Calculated properties

Task: estimate the DFT (PBEsol) result for W substituting for Ta (site 2 of 2) in LaLuTa2O8 (P2) (1 in 4).
Answer: net spin moment of the cell 1 μB and largest spin moment on one atom 0.638 μB

Task: estimate the DFT-LDA result for a neutral Rh interstitial in half-Heusler HfRhAs (F-43m) (24-atom cell).
Answer: net spin moment of the cell 1.069 μB and largest spin moment on one atom 0.441 μB

Task: estimate the TASK result for a neutral Al vacancy defect (Vac_{Al}) (next to 1 As and 3 P) in In2AlP2As (Cm) (36-atom simulation cell).
Answer: net spin moment of the cell 1 μB and largest spin moment on one atom 0.160 μB

Q: What does WC give for a P-on-O substitution (P_{O}) (site 1 of 3) in a sheet of SnI2O6F2 (1 out of 18)?
A: The net spin moment of the cell is 1 μB and the largest spin moment on one atom is 0.802 μB.

Task: estimate the DFT (PBEsol) result for a H-on-O substitution (H_{O}) (site 3 of 4) in CaAl2O4 (monocalcium aluminate) (P21/m) (6.25% H doping).
Answer: net spin moment of the cell 1 μB and largest spin moment on one atom 0.099 μB

Task: estimate the mBEEF result for a neutral vanadium vacancy defect (Va_{V}) in ScVO4 (scandium vanadate) (P2/c) (48-atom simulation cell).
Answer: net spin moment of the cell 5 μB and largest spin moment on one atom 1.174 μB

Q: What does GAM give for a Fe-on-Pt substitution (Fe_{Pt}) in fluorite-type platinum dialuminide (1 out of 16) (remark: doubtful)?
A: The net spin moment of the cell is 2.371 μB.

Q: What does SOGGA11 give for a Ru-on-Co substitution (Ru_{Co}) (site 1 of 3) in Co3NiAl3 (R3m) (16.7% Ru doping) (remark: doubtful)?
A: The net spin moment of the cell is 4.964 μB.

Q: What does r2SCAN meta-GGA give for a Bi-on-Sn substitution (Bi_{Sn}) in Cu2CdSnS3Se (Cm) (1 out of 4) (remark: doubtful: the moment doesn't fit the electron count, so bands are partly filled on this k-mesh)?
A: The net spin moment of the cell is 0.872 μB and the largest spin moment on one atom is 0.095 μB.

Task: estimate the DFT (PBEsol) result for a neutral H interstitial in GeSi11 (R3) (48-atom cell) (remark: doubtful).
Answer: net spin moment of the cell 0.197 μB and largest spin moment on one atom 0.008 μB

Task: estimate the DFT (PBEsol) result for N substituting for O (site 3 of 6) in Mg3InAlO6 (R3m) (1 in 18).
Answer: net spin moment of the cell 1 μB and largest spin moment on one atom 0.490 μB

Task: estimate the HLE17 result for an Ag-on-Mg substitution (Ag_{Mg}) in MgSO4 (magnesium sulfate) (Pmn21) (1 out of 4).
Answer: net spin moment of the cell 0.999 μB and largest spin moment on one atom 0.403 μB